Simulation summary

Nb4Ir3Rh [Pmmm], neutral Ir vacancy (next to 2 Ir, 8 Nb and 2 Rh), 32-atom cell by r2SCAN meta-GGA → avg. 1NN radial relaxation around the defect (+ outward, − inward) -0.009 angstrom, largest atomic shift in the host crystal 0.072 angstrom
FeIr₄ZnGa₂ [P4/mmm], neutral Ir antisite on the Ga site (Ir(Ga)) (site 1 of 2), simulation box of 32 atoms by r2SCAN meta-GGA → avg. 1NN radial relaxation around the defect (+ outward, − inward) 0.049 angstrom, largest atomic shift in the host crystal 0.107 angstrom
VW2MoSi8 [P4/mmm], neutral Si-on-Mo antisite, 48-atom cell by r2SCAN meta-GGA → avg. 1NN radial relaxation around the defect (+ outward, − inward) 0.044 angstrom, largest atomic shift in the host crystal 0.050 angstrom
Yb₄Os₇Ge₆ [Im3̄m], neutral Ge vacancy (V(Ge)), simulation box of 34 atoms by r2SCAN meta-GGA → avg. 1NN radial relaxation around the defect (+ outward, − inward) -0.086 angstrom, largest atomic shift in the host crystal 0.158 angstrom
NbW₃S₆Se₂ [Imm2], neutral S vacancy (V(S)) (next to 1 Nb and 2 W), simulation box of 24 atoms by r²SCAN+D3(BJ) → avg. 1NN radial relaxation around the defect (+ outward, − inward) -0.059 angstrom, largest atomic shift in the host crystal 0.137 angstrom
Zr₂PdNi₃Al₂ [P3m1], neutral Ni antisite on the Al site (Ni(Al)) (next to 6 Ni), simulation box of 32 atoms by r2SCAN meta-GGA → avg. 1NN radial relaxation around the defect (+ outward, − inward) -0.006 angstrom, largest atomic shift in the host crystal 0.088 angstrom
Y₃Rh₄In₇ [P1̄], neutral Rh antisite on the In site (Rh(In)) (site 2 of 4), simulation box of 28 atoms by r2SCAN meta-GGA → avg. 1NN radial relaxation around the defect (+ outward, − inward) -0.049 angstrom, largest atomic shift in the host crystal 0.256 angstrom
SrMgZn2Ge2 [P-3m1], neutral Mg-on-Ge antisite, 24-atom cell by DFT (PBEsol) → avg. 1NN radial relaxation around the defect (+ outward, − inward) 0.060 angstrom, largest atomic shift in the host crystal 0.242 angstrom